When a Ga atom (bonded to 5 O; 2.67 Å from the defect) at interstitial H (charge -1; as a hydroxyl; nearest metals Zn at 2.3 Å, Ga at 2.3 Å, In at 2.6 Å, Ga at 2.7 Å and Ga at 3.2 Å) in amorphous form of InGaZnO₄ is calculated with r2SCAN meta-GGA (remark: not checked against measurements; a learned potential made the glass; it may ionize in a larger cell; metals trap two of the electrons, and in HSE06 such forms are almost never as stable as charge +1; includes a lasting rearrangement of the glass; without the cell's charged background, about 0.2 eV higher per unit of positive charge; with the core hole its sign may differ), the initial-state Ga 1s core-level binding energy shift relative to the Ga average in the defect-free film is -0.06 eV and the Ga 1s BE shift (initial state only, same atom, defective minus pristine) is 0.03 eV.